Computed values

Compound; System; Functional; Remark; Net s spin on the atom (in its PAW sphere) [electrons]; Net p spin on the atom (in its PAW sphere) [electrons]; Net d spin on the atom (in its PAW sphere) [electrons]
a-InGaZnO4 (cooling rate 3 K/ps); "In atom (neighbours O at 2.04, 2.09, 2.12, 2.17 and 2.22 Å; H at 2.45 Å; nearest metal Zn at 2.91 Å; 2.45 Å from the defect) at interstitial H (charge 0; as H on metal; nearest metals Zn at 1.7 Å, In at 2.4 Å, Ga at 2.5 Å, Ga at 2.6 Å and In at 3.0 Å)"; DFT (r2SCAN); "a learned potential made the glass; this form is never the stable one in HSE06"; -0.004; -0.005; 0.001
indium gallium oxide (amorphous, 3 In per 1 Ga); "In atom (neighbours O at 2.08, 2.08, 2.14, 2.18 and 2.29 Å; nearest metal In at 3.11 Å; 3.27 Å from the defect) at an O vacancy holding one H (charge 0; as H on metal; the missing O was bonded to 4 In; nearest metals In at 1.9 Å, In at 2.0 Å, In at 2.4 Å, In at 3.8 Å and In at 3.8 Å)"; LAK on r2SCAN geometries; "a learned potential made the glass; it may ionize in a larger cell; this form is never the stable one in HSE06"; 0.006; 0.004; 0.001